DFT results

polar o-phase (Pca21) ZrO2 (101) film with 8 layers of metal ions and vacuum on both sides, 37 Å² surface cell with 3 O chemisorbed on each side in a peroxide configuration, polar along [001] by PBEsol on r2SCAN+rVV10 geometries (remark: not checked against measurements; includes the effect of the field from its faces' net charge) => slab energy in excess of the bulk crystal and free O2 at 0 K, divided by the total area of both surfaces 1.945 J m⁻², total energy referenced to the bulk monoclinic (P21/c) crystal and isolated O2 molecules at T = 0 K 615.1 meV per cation, ΔE per O added as peroxide (from bare film + O2, ΔE < 0 favourable) 0.125 eV
amorphous SiOCN with 11% H (modelled as Si40O40N18C10H14), reaction Si-O + HF → Si-F + H-O of one molecule with one Si-O bond, at one 1.64 Å bond picked for a low product, with the attacked Si bonded to 3 O and 1 C, and the leaving O to 2 Si at an angle of 144° to the bond by transition-state theory on r2SCAN+rVV10 (remark: not checked against measurements; the glass is a bond-switching model; no tunnelling or back reaction) => log₁₀ A (pre-exponential factor A in s⁻¹, with zero-point correction, 900 °C) 13.2
gas-phase dissociation SbHMe2 → SbHMe + CH3 by ωB97M-V//ωB97X-D3(BJ) (remark: not checked against measurements) => BDE at 0 K 2.45 eV
gaseous HfCl3(NH3), name: amminetrichlorohafnium by ωB97X-D3(BJ) => minimum Hf–Cl distance between central atom and ligand 2.343 Å, longest Hf–Cl distance from the central atom to a ligand 2.376 Å, Hf–N separation 2.363 Å, smallest ∠(Cl–Hf–Cl) 108 °, largest angle subtended at Hf by two Cl atoms 135 °, minimum bond angle θ(Cl–Hf–N) 82 °